Computed values

Q: What does r2SCAN+rVV10 give for a surface Mo atom (bonded to 10 Mo, and to C of the adsorbate; level with the adsorbate-free surface's top heavy atom; one of 3 alike) beside reacted ZnMe2 (split into CH3Zn (on Mo) and CH3 (on Mo)) on adsorbate-free Mo (110) facet (coverage 0.89 per nm²) (remark: other products may be lower)?
A: The minimum Mo–Mo bond length is 2.66 Å, the d_max(Mo–Mo) is 3.16 Å and the bond length between surface Mo and adsorbate C is 2.42 Å.